Li11Ga3 in R3m; PBE; volume 16.4 Å³/atom